DFT results

RPBE predicts that a contact between two silicon-terminated (111) faces of fluorite-phase CoSi₂ with 3.3 carbon atoms per square nanometer in between (lower layer first, close-packed directions parallel, aligned electrodes) (remark: the same calculation in r2SCAN missed its lab check; an idealized interface; a lower structure may exist) has a work of separation for the easiest cleavage plane of 2.53 J m⁻².

PBEsol predicts that the Σ29 (730)[001] symmetric tilt grain boundary in rock-salt TiN (remark: not checked against measurements) has an ideal work of separation of 2.14 J m⁻².

PBEsol gives a layer of oxygen (28.2 atoms/nm²) sandwiched between two (110) surfaces of C11b-type MoSi₂ (bottom-to-top order, close-packed directions parallel) (remark: the same calculation in r2SCAN missed its lab check; an idealized interface; the parted faces rebuild; a lower structure may exist) a work of separation for the easiest cleavage plane of 0.99 J m⁻².

RPBE gives the Σ11 (554)/(-1-18)[1-10] asymmetric tilt grain boundary in bcc W (remark: not checked against measurements) an ideal work of separation of 4.58 J m⁻².

RPBE predicts that the twin boundary on (202̄1) in WC-type MoP (remark: not checked against measurements) has an ideal work of separation of 2.36 J m⁻².

r2SCAN gives the Σ3 (11-1)/(-1-15)[1-10] asymmetric tilt grain boundary in fluorite NiSi2 (remark: not checked against measurements; the cut leaves faces that lie above the crystal's plain ones) an ideal work of separation of 2.46 J m⁻².

RPBE gives the coincidence interface of Al(111) with Ti(0001) (13:12 surface unit cells, twist angle 16.1°, in-plane strain in Ti of 0.2% and 0.2%) (remark: the same calculation in r2SCAN missed its lab check; an idealized interface; a lower structure may exist; its electronic or magnetic state is unsure; the misfit has moved into the conductor) a work of separation with each face keeping its interfacial atoms of 3.15 J m⁻².

PBEsol gives the hcp Ru(0001) / 7 H atoms per nm² / hcp Ru(0001) junction (listed from the bottom up, close-packed rows parallel) (remark: the same calculation in r2SCAN missed its lab check; an idealized interface) a work of separation for the easiest cleavage plane of 5.02 J m⁻².

r2SCAN gives the Σ7 (321)[-111] symmetric tilt grain boundary in fcc Rh (remark: not checked against measurements) an ideal work of separation of 4.01 J m⁻².

PBEsol gives the Σ3 (11 11 -1)/(115)[1-10] asymmetric tilt grain boundary in fcc Cu (remark: not checked against measurements; may depend on the cell's size) an ideal work of separation of 3.43 J m⁻².

r2SCAN gives the Σ7 (111) twist grain boundary in fcc Al (remark: not checked against measurements) an ideal work of separation of 1.53 J m⁻².

PBEsol gives the Σ59 (553)[1-10] symmetric tilt grain boundary in fcc Ag (remark: not checked against measurements) an ideal work of separation of 1.66 J m⁻².

r2SCAN gives the CsCl-type RuAl(110) / O (7.9 atoms/nm²) / CsCl-type RuAl(110) stack (bottom-to-top order, close-packed directions parallel) (remark: this method missed its lab check; an idealized interface; the parted faces rebuild) a work of separation for the easiest cleavage plane of 3.33 J m⁻².

r2SCAN predicts that the Σ17 (530)[001] symmetric tilt grain boundary in β-Sn (remark: not checked against measurements; r2SCAN puts another bulk phase lower; the work of separation may be too high; may depend on the cell's size; the boundary is a wide layer) has an ideal work of separation of 0.75 J m⁻².

r2SCAN predicts that the Σ19 (331)[1-10] symmetric tilt grain boundary in diamond-cubic C (remark: not checked against measurements) has an ideal work of separation of 7.89 J m⁻².

r2SCAN gives the Σ57 (774)[11̄0] symmetric tilt boundary of a bcc molybdenum bicrystal (remark: not checked against measurements) an ideal work of separation of 4.34 J m⁻².

r2SCAN predicts that the (312) twin boundary in θ-CuAl2 (remark: not checked against measurements; the cut leaves faces that lie above the crystal's plain ones) has an ideal work of separation of 2.34 J m⁻².

PBEsol predicts that the WC(303̄2) twin GB (WC prototype) (remark: not checked against measurements) has an ideal work of separation of 4.84 J m⁻².

r2SCAN gives the Σ7 (321)[-111] symmetric tilt grain boundary in CsCl-type IrAl (remark: not checked against measurements) an ideal work of separation of 3.54 J m⁻².

r2SCAN gives the Σ3 (111̄)/(1̄1̄5)[11̄0] asymmetric tilt grain boundary in CsCl-type RhAl (remark: not checked against measurements) an ideal work of separation of 3.95 J m⁻².

RPBE predicts that the (11-22) twin boundary in WC-type TaN (remark: not checked against measurements) has an ideal work of separation of 3.16 J m⁻².

RPBE predicts that the Σ99(557)[11̄0] symmetric tilt GB in fcc Ir (remark: not checked against measurements; a lower structure may exist) has an ideal work of separation of 3.26 J m⁻².

r2SCAN predicts that the Σ3 (112)[1-10] symmetric tilt grain boundary in bcc Nb (remark: not checked against measurements) has an ideal work of separation of 4.81 J m⁻².

PBEsol gives the Σ3 (110)/(114)[1-10] asymmetric tilt grain boundary in rock-salt TiC (remark: not checked against measurements; may depend on the cell's size) an ideal work of separation of 5.09 J m⁻².